{"compound": "MgGaVO4", "space_group": "Imma", "method": "derived from the RPA on the spins' coupling (on r²SCAN+U's orbitals)", "remark": "too small to rank the orders", "lead of the best antiparallel order over parallel spins by the RPA [meV per magnetic atom]": 2}
{"compound": "BaCoTeO6", "space_group": "P312", "method": "derived from the RPA on the spins' coupling (on r²SCAN+U's orbitals)", "remark": "too small to rank the orders", "lead of the best antiparallel order over parallel spins by the RPA [meV per magnetic atom]": -1.9}
{"compound": "InMoF6", "space_group": "R-3", "method": "derived from the RPA on the spins' coupling (on r²SCAN+U's orbitals)", "remark": "too small to rank the orders", "lead of the best antiparallel order over parallel spins by the RPA [meV per magnetic atom]": 0.4}
{"compound": "O3-type sodium chromite", "method": "derived from the RPA on the spins' coupling (on r²SCAN+U's orbitals)", "lead of the best antiparallel order over parallel spins by the RPA [meV per magnetic atom]": 22}
{"compound": "O'3-sodium nickel oxide", "space_group": "C2/m", "method": "derived from the RPA on the spins' coupling (on r²SCAN+U's orbitals)", "lead of the best antiparallel order over parallel spins by the RPA [meV per magnetic atom]": 6}
{"compound": "olivine FePO4", "space_group": "Pnma", "method": "derived from the RPA on the spins' coupling (on r²SCAN+U's orbitals)", "lead of the best antiparallel order over parallel spins by the RPA [meV per magnetic atom]": 47}
{"compound": "MnGa2F6", "space_group": "Pnma", "method": "derived from the RPA on the spins' coupling (on r²SCAN+U's orbitals)", "remark": "too small to rank the orders", "lead of the best antiparallel order over parallel spins by the RPA [meV per magnetic atom]": 2}
{"compound": "CoC4H2O4·3H2O", "space_group": "Cc", "method": "derived from the RPA on the spins' coupling (on r²SCAN+U's orbitals)", "remark": "too small to rank the orders", "lead of the best antiparallel order over parallel spins by the RPA [meV per magnetic atom]": -0.1}